* rhombohedral TaHf₃Sb₄ in R3: HISS computed bandgap energy 0.00 eV
* monoclinic TiMoZrSe₃Te₃ in Cm: r2SCAN+rVV10 atomic volume 25.3 Å³ per atom
* Ga2BP3 in P3m1: PBEsol direction-averaged hole mass m_h (harmonic mean) 0.240 m0, polycrystalline shear modulus in the Voigt-Reuss-Hill approximation 65.13 GPa, Young's modulus E in the Hill approximation 160.6 GPa, second-order elastic constant C11 182.8 GPa, second-order elastic constant C12 53.88 GPa
* tetragonal Ag₂KPSe₄ in I4̄2m: PBEsol atomic volume 25.2 Å³ per atom
* orthorhombic Ag₂SiTe₃ in Cmc2₁: SCAN (remark: doubtful: it includes the strain energy of another functional's geometry) enthalpy of formation -0.05 eV/atom
* In5SnSb3Te in P1: r2SCAN cell length a 6.595 Å, b-axis length 8.061 Å, unit-cell parameter c 8.074 Å
* monoclinic V₄Zr₃HfC₆N₂ in Pm: HISS+SOC computed bandgap energy 0.00 eV
* (010)-oriented orthorhombic CoRh₂W surface in Ama2, 9.2 Å thin film: BEEF-vdW density of states within about 0.2 eV of the Fermi energy 1.071 states/eV per atom, spin polarization ratio near the Fermi energy 3.79 %